First-principles data

Compound  System  Functional  Remark  E − E<sub>min</sub> (E<sub>min</sub>: lowest energy found for this film) [meV per cation]
unsupported 4-cation-layer (101) slab cleaved from ferroelectric o-HfO<sub>2</sub> (Pca21)  polar axis c, bare  r2SCAN+rVV10  not checked against measurements; includes the effect of the field from its faces' net charge; it may have no barrier to the lower form; only metastable  107